First-principles data

Within ωB97M-V//r2SCAN+rVV10, the reaction O-H* + SiPh(OMe)3 → O-SiPh(OMe)2* + MeOH (first ligand exchange) on amorphous SiO2 with an areal OH density of 4.1 groups/nm² (1.45 nm² surface cell) (remark: not checked against measurements; one patch of a glass that a learned potential made) is found to have an adsorption energy before reaction (negative if bound) of -1.53 eV, a ΔE_rxn from the separated reactants to the separated products of -1.02 eV, a reaction energy from separated reactants to separated products, best site found of -1.09 eV, a reaction energy from separated reactants to adsorbed products, before desorption of -1.42 eV and a product desorption energy of 0.40 eV. Within RPBE//r2SCAN+rVV10, the etch step F2(g) → F (on a further Si and a further Si) + F (on its neighbour Si), with the surface's Si-Si parted (the first reaction of F2 near the Si-Si dimer bond of (*Ge)(*Si)(*SiF)SiF; Ge in place of one of the site's Si neighbours) on mono-F-terminated Si(100)-(2×1) (one F bonded to each dimer atom) (1.18 nm² surface cell) (remark: not checked against measurements) is found to have an adsorption energy before reaction (negative if bound) of 0.27 eV and a reaction energy from the separated reactants to the product of -5.67 eV.